Simulation summary

With r²SCAN, we obtain for a neutral Nb vacancy in TaNb2Al9 [Immm] (36-atom cell) a density of states within about 0.4 eV of the Fermi level of 0.200 states/eV per atom.
Calculations on ScZrCo4 [F-43m] with DFT-LDA yield a density of states within about 0.4 eV of the Fermi level of 1.224 states/eV per atom.
With GGA-PBEsol, we obtain for substitutional cadmium on the silver site (next to 10 Ag and 2 Cu) in intermetallic Ag4Cu3Al [Pmm2, orthorhombic] (6.25% Cd substitution) a density of states within about 0.4 eV of the Fermi level of 0.305 states/eV per atom.
Calculations on Ni substituting for Pt in L12 YPt3 [Pm-3m] (1 in 24) with r²SCAN (remark: doubtful) yield a density of states within about 0.4 eV of the Fermi level of 0.598 states/eV per atom.
Calculations on a neutral vacancy on the tungsten sublattice in tungsten molybdenum nitride WMo3N4 [P-3m1, trigonal] (cell size N_atoms = 32) with GGA-PBEsol yield a density of states within about 0.4 eV of the Fermi level of 0.395 states/eV per atom.
With PBE+D3(BJ), we obtain for Au (gold) [Im-3m, cubic] a density of states within about 0.4 eV of the Fermi level of 0.287 states/eV per atom.
With rev-vdW-DF2, we obtain for substitutional chlorine on the bromine site in RuBr3 (ruthenium tribromide) [P63/mcm, hexagonal] (1-in-18 replacement) (remark: doubtful) a density of states within about 0.4 eV of the Fermi level of 0.627 states/eV per atom.
With vdW-DF2, we obtain for substitutional indium on the platinum site (next to 2 S and 4 Se) in Pt2SSe3 [Pm, monoclinic] (25% In substitution) (remark: doubtful: it relaxed to a cell whose proportions differ from the given one's by over 8%) a density of states within about 0.4 eV of the Fermi level of 0.356 states/eV per atom.
With optB88-vdW, we obtain for substitutional nitrogen on the carbon site in magnesium copper zirconium carbide MgCu2ZrC2 [P4/mmm, tetragonal] (25% N substitution) a density of states within about 0.4 eV of the Fermi level of 0.421 states/eV per atom.
Calculations on a neutral vacancy on the tellurium sublattice in rock salt gallium(II) telluride (cell size N_atoms = 32) with revPBE yield a density of states within about 0.4 eV of the Fermi level of 0.398 states/eV per atom.
With r²SCAN, we obtain for substitutional gallium on the aluminum site in tungsten aluminum carbide W3AlC2 [P63/mmc, hexagonal] (25% Ga substitution) a density of states within about 0.4 eV of the Fermi level of 0.591 states/eV per atom.
With r²SCAN, we obtain for a neutral vacancy on the silicon sublattice (next to 4 Si) in Si4Ge3Sn [P3m1, trigonal] (cell size N_atoms = 32) a density of states within about 0.4 eV of the Fermi level of 0.124 states/eV per atom.
Calculations on Hf2CN [R-3m, rhombohedral] with GGA-PBE yield a density of states within about 0.4 eV of the Fermi level of 0.204 states/eV per atom.
With GGA-PBE, we obtain for Ta3GeO8 [I-42m, tetragonal] (remark: doubtful) a density of states within about 0.4 eV of the Fermi level of 0.331 states/eV per atom.
With SCAN, we obtain for the lanthanum scandium sulfide La2ScS3 [Immm, orthorhombic] a density of states within about 0.4 eV of the Fermi level of 0.527 states/eV per atom.
With DFT-LDA, we obtain for the (10-10) surface of NiAs-type MoN [P63/mmc] (10.0 Å film) a density of states within about 0.4 eV of the Fermi level of 0.757 states/eV per atom.
Calculations on ZrN (zirconium mononitride) [I4/mmm, tetragonal] with DFT-LDA yield a density of states within about 0.4 eV of the Fermi level of 0.328 states/eV per atom.
With DFT-LDA, we obtain for NbSn2S6 [P-3m1] a density of states within about 0.4 eV of the Fermi level of 0.238 states/eV per atom.
With rev-vdW-DF2, we obtain for rock-salt ZrC [Fm-3m] a density of states within about 0.4 eV of the Fermi level of 0.163 states/eV per atom.
Calculations on Ti2SiGe [Pmmm, orthorhombic] with LDA (VWN) yield a density of states within about 0.4 eV of the Fermi level of 0.641 states/eV per atom.
Calculations on a neutral vacancy on the carbon sublattice in Si2CGe [P-4m2, tetragonal] (-1% biaxial strain in the (001) plane of the ordered structure, 32-atom supercell) with GGA-PBE yield a density of states within about 0.4 eV of the Fermi level of 0.294 states/eV per atom.
With GGA-PBE, we obtain for a neutral vacancy on the oxygen sublattice (site 4 of 4) in TlCu2LaBa2O7 [Pmm2, orthorhombic] (cell size N_atoms = 26) a density of states within about 0.4 eV of the Fermi level of 0.204 states/eV per atom.
With GGA-PBE, we obtain for a sheet of SnGeTe4 a density of states within about 0.4 eV of the Fermi level of 0.637 states/eV per atom.
With r²SCAN, we obtain for aurostibite (gold diantimonide) a density of states within about 0.4 eV of the Fermi level of 0.382 states/eV per atom.